## MgHgS2 (R3m)
GGA-PBE results
formation energy: -0.8 eV/atom

## zirconium trialuminide (Fmmm)
r²SCAN results
lattice constant a: 5.656 Å
lattice constant b: 5.657 Å
lattice constant c: 17.20 Å
density: 4.155 g/cm³
mean distance to the nearest neighbour: 2.830 Å
mean distance from Zr to its 12 nearest neighbours: 2.902 Å
observed: ZrAl3 (tetragonal, I4/mmm): density 4.1 g/cm³

## LaFe2Si2 (I4/mmm)
GGA-PBE results
volume: 16 Å³/atom

## Sc2TaNbO8 (Cmmm)
GGA-PBE results
volume: 12 Å³/atom

## ZrPtGe2 (Pmn2_1), (100) facet, 8.2-Å-thick slab
vdW-DF-cx results
calculated band gap: 0.0 eV

## Ga2AlSb3 (Imm2)
RPBE results
calculated smallest direct gap: 0.668 eV

## VBrCl (Cm), neutral bromine vacancy, 36-atom supercell, elemental reference states
r²SCAN+D3(BJ) results
remark: doubtful: it includes the strain energy of another functional's geometry
formation energy: 4.0 eV

## Ta2NbAl9 (C2/m), (100) facet, 4.2-Å-thick slab
DFT-LDA results
work function: 4.5 eV

## Fe3Ni (Fm-3m)
DFT-LDA results
density of states within about 0.4 eV of the Fermi level: 1.169 states/eV per atom
spin polarisation near the Fermi level: -48.43 %
largest spin moment on one atom: 2.634 μB

## CuAu-ordered InGaP2 (P-4m2)
PET-MAD-S 1.6+D3(BJ) (machine-learned potential) results
volume: 23 Å³/atom

## In3AlGa2P3As3 (P31m)
PET-OMAD-S+D3(BJ) (machine-learned potential) results
formation energy: -0.2 eV/atom

## cubic SbNa3 (Fm-3m), (110) surface, 10.7 Å film
r²SCAN+D3(BJ) results
remark: doubtful: it includes the strain energy of another functional's geometry
surface energy: 0.5 J/m2